DFT results

We ran DFT (PBE) on ordered AlP0.5As0.5 (R3m) (remark: without LO-TO splitting) and found that its highest phonon wavenumber at q = 0 (without LO–TO splitting) is 408 cm⁻¹.